Calculated properties

Within MACE-MPA-0 (machine-learned potential), HfNi8 intermetallic (space group I4/mmm) is found to have a min. optical phonon freq. at Γ (imag. as negative) of 108.9 cm⁻¹.

Within PBEsol, MgLi2SiTe4 (space group I-42m) (remark: doubtful) is found to have a reciprocal of the direction-averaged inverse hole effective mass of 0.995 m_e.